First-principles data

HSE gives the (010) surface of MgZn3SSe3 in Cm (film 4.0 angstroms in thickness) a calculated smallest direct gap of 3.900 eV. r²SCAN gives the (100) surface of Sc4SiSe3 in I4/mmm (film 8.1 angstroms in thickness) a surface energy of 0.62 J/m2. GGA-PBEsol predicts that K2TiBr4I2 in C2/m has an energy of formation of -1.49 eV/atom. r²SCAN predicts that cobalt at the nickel position (site 1 of 5) in Ni12AgSn3 in P4/mmm (4.17% Co doping) has a density of states within about 0.4 eV of the Fermi level of 0.815 states/eV per atom, a spin polarisation near the Fermi level of -37.08 %, a net spin moment of the cell of 6.865 μB and a largest spin moment on one atom of 2.085 μB. GGA-PBEsol gives the (100) surface of Y2Cu2Ga in Immm (film 4.1 angstroms in thickness) a density of states within about 0.2 eV of the Fermi level of 0.818 states/eV per atom. PET-OMAD-S (machine-learned potential) predicts that a neutral platinum-on-copper antisite in YPt2Cu2 in I4/mmm (25 atoms per supercell, pure elements as reference) has a defect formation energy of -0.20 eV. r²SCAN gives a neutral gold-on-palladium antisite in PdAuIn4 in P4/mmm (simulation box of 24 atoms) a mean outward shift of the defect site's first shell of neighbours of 0.060 Å and a largest shift of a host atom of 0.060 Å. r²SCAN predicts that TaO in Pm-3m has a calculated band gap of 0.00 eV. r²SCAN predicts that the (110) surface of MoGaO3 in C2/c (film 13.4 angstroms in thickness) (remark: not the ground state) has an ionization energy of 4.46 eV. LDA predicts that a sheet of RhClI2 in C2/m (1 layer) has an ionization energy of 5.62 eV. MS-B86bl predicts that Ca4FeO5 in I4/m has a largest spin moment on one atom of 3.634 μB. MS-B86bl gives Ca3PdGe3 in Cmcm a density of states within about 0.4 eV of the Fermi level of 0.377 states/eV per atom. LDA gives HfTiNiSi2 in Pmc21 a density of states within about 0.4 eV of the Fermi level of 0.515 states/eV per atom. HSE06+BSE predicts that Sc2In2Ga3N7 in Cm has a refractive index at 589 nm with excitons of 3.002. HSE gives Li substituting for Al in Co2AlSi2 in P-3m1 (11.1% Li) a density of states within about 0.4 eV of the Fermi level of 0.280 states/eV per atom. r²SCAN predicts that the (110) surface of SrMgLaIn in P4mm (film 11.1 angstroms in thickness) has a mean distance to the nearest neighbour of 3.341 Å, a distance between the film's outermost nuclei of 9.234 Å and a shortest distance between two atoms of 3.234 Å. GGA-PBEsol gives copper at the nickel position in Fe7Ni in P4/mmm (1 out of 4) (remark: doubtful) a substitution energy of 0.43 eV. r²SCAN predicts that Ni12In2AlGa in I4/mmm (remark: doubtful: it includes the strain energy of another functional's geometry) has an energy of mixing from Ni6InGa and Ni6InAl in the P4/mmm structure of 0.967 meV/atom. r²SCAN gives zinc at the aluminum position in rhombohedral LaAlO3 in R-3c (1 out of 14) a lattice constant a of 5.389 Å, a lattice constant c of 13.13 Å, a mean distance from the doped site to its 6 nearest neighbours of 2.004 Å and a change in volume per atom of 0.955 %. N12 predicts that Ti substituting for Nb in Nb3Rh in Pm-3n (1 in 24) has a density of states within about 0.4 eV of the Fermi level of 0.914 states/eV per atom. r²SCAN gives In2GaAlO6 in R-3 a mean electron mass of 0.26 m_e. GGA-PBEsol predicts that ZrCuSn in P31m has a density of states within about 0.4 eV of the Fermi level of 0.474 states/eV per atom. HSE gives the (010) surface of NiIn2 in Fddd (7.0 Å film) a work function of 4.17 eV. GGA-PBEsol predicts that a neutral germanium-on-rhodium antisite in SrRhIrGe2 in I-4m2 (25 atoms per supercell, pure elements as reference) has a defect formation energy of 2.42 eV. optPBE-vdW gives cadmium at the zinc position in AgZn4In in F-43m (1 out of 16) (remark: doubtful: it includes the strain energy of another functional's geometry) a substitution energy of -0.33 eV. LDA gives Co5Pd in P-3m1 a density of states within about 0.4 eV of the Fermi level of 1.094 states/eV per atom, a spin polarisation near the Fermi level of -42.85 % and a largest spin moment on one atom of 1.714 μB. SOGGA gives the (001) surface of ZrIr4Sn6 in I-42m (film 14.4 angstroms in thickness) (remark: doubtful: it includes the strain energy of another functional's geometry) a surface energy of 1.26 J/m2. r²SCAN+D4 gives a two-dimensional crystal of LiCN4H2O in P-1 (2-layer slab) (remark: doubtful) a hole mass (harmonic mean over directions) of 7.901 m_e. r²SCAN+SOC predicts that Au substituting for Pd (site 3 of 4) in Pd20Te7 in R-3 (1 in 20) (remark: doubtful: it includes the strain energy of another functional's geometry) has a substitution energy of 0.57 eV. HISS gives the (001) surface of Sc2NO in C2/c (4.4 Å film) a calculated band gap of 0.00 eV. r²SCAN predicts that gallium at the silicon position in La3Pd2Si2N3 in I4/mmm (1 out of 10) has a density of states within about 0.4 eV of the Fermi level of 0.320 states/eV per atom. HSE gives Hf substituting for Zr in Zr2Ti3VC6 in P4/mmm (1 in 8) a density of states within about 0.4 eV of the Fermi level of 0.186 states/eV per atom.